Simulation summary

When cubic HfCu4Au (F-43m) (on the lattice of HfNi4Au) is calculated with DFT-HSE06, the density of states within about 0.2 eV of the Fermi energy is 0.386 states/eV per atom.

We ran optB86b-vdW on monoclinic CuInAg (P2_1/m) and found that its density of states within about 0.2 eV of the Fermi energy is 0.258 states/eV per atom.

We ran DFT-r2SCAN on trigonal TiNi2Al3 (P-3m1) (on the lattice of CoNi2Al3) and found that its density of states within about 0.2 eV of the Fermi energy is 0.465 states/eV per atom, its directionally averaged bare plasma frequency is 4.675 eV, its basal-plane Drude plasma energy ħω_p is 4.323 eV, its c-axis Drude plasma frequency is 5.309 eV, its bulk resistivity × MFP, directional mean is 10.72 10⁻¹⁶ Ω m² and its in-plane ρλ product is 12.22 10⁻¹⁶ Ω m².

When hexagonal PdNi5 (P-6m2) is calculated with DFT (LDA), the density of states within about 0.2 eV of the Fermi energy is 1.982 states/eV per atom, the spin polarization near the Fermi level is -80.50 % and the largest single-site spin moment (m_max) is 0.643 μB.